DFT results

## amorphous InGaZnO4, O atom (neighbours Ga at 1.86 Å (which has 4 O), In at 2.22 Å (4 O), In at 2.25 Å (6 O); 2.78 Å from the defect) at an O vacancy (charge +1; the missing O was bonded to 2 In and 2 Zn; nearest metals In at 2.1 Å, Zn at 2.4 Å, In at 2.4 Å, Zn at 2.8 Å and Zn at 3.8 Å)
HSE06 on r2SCAN geometries results
remark: a learned potential made the glass; it may ionize in a larger cell; this form is never the stable one in HSE06
s-orbital spin population in the atom's PAW sphere: 0.016 electrons
α minus β p-electron population in the atom's PAW sphere: 0.041 electrons

## amorphous In-Ga-Zn-O (In:Ga:Zn = 2:1:1), H atom (neighbours Ga at 1.90 Å (which has 5 O); nearest O at 2.36 and 2.55 Å) with the most spin in its sphere at interstitial H (charge 0; as H on metal; nearest metals Ga at 1.9 Å, Zn at 2.6 Å, Ga at 2.7 Å, Ga at 2.8 Å and In at 2.9 Å)
r²SCAN results
remark: a learned potential made the glass; this form is never the stable one in HSE06
s-orbital spin population in the atom's PAW sphere: 0.294 electrons

## amorphous In-Ga-Zn-O (In:Ga:Zn = 3:2:1), Ga atom (neighbours O at 1.80, 1.89 and 1.90 Å; nearest metal Zn at 2.66 Å; 1.83 Å from the defect) with the most spin in its sphere at an O vacancy holding one H (charge 0; as H on metal; the missing O was bonded to 1 Ga and 3 Zn; nearest metals Zn at 1.7 Å, Ga at 1.8 Å, Zn at 2.0 Å, In at 3.2 Å and Ga at 3.5 Å)
LAK on r2SCAN geometries results
remark: a learned potential made the glass; this form is never the stable one in HSE06
s-orbital spin population in the atom's PAW sphere: 0.089 electrons
α minus β p-electron population in the atom's PAW sphere: 0.113 electrons
atomic d spin population ρd within the PAW radius: 0.009 electrons

## indium zinc oxide (amorphous, 1 In per 3 Zn), In atom (neighbours O at 2.06, 2.08, 2.10, 2.19 and 2.27 Å; nearest metal Zn at 3.07 Å; 4.53 Å from the defect) at interstitial H (charge 0; as H on metal; nearest metals Zn at 1.7 Å, Zn at 2.1 Å, Zn at 2.8 Å, Zn at 3.0 Å and Zn at 3.1 Å)
r²SCAN results
remark: a learned potential made the glass; the structure isn't a minimum in HSE06; this form is never the stable one in HSE06
s-orbital spin population in the atom's PAW sphere: -0.001 electrons
α minus β p-electron population in the atom's PAW sphere: 0.000 electrons
atomic d spin population ρd within the PAW radius: 0.001 electrons